We ran r²SCAN on the recoil ejection of Zn from the surface of bare wurtzite ZnO(10-10) (kick 25° from the outward normal at a random open azimuth to the Zn atom, which has 3 Zn-O bonds to the surface and lies 0.34 Å below the highest atom, 1.34 nm² cell at 0 K) and found that its mean length of its Zn-O bonds to the surface (before the kick) is 1.90 Å, its Bader charge of the kicked Zn (before the kick) is 1.22 e and its mean Bader charge of the O bonded to it (before the kick) is -1.24 e.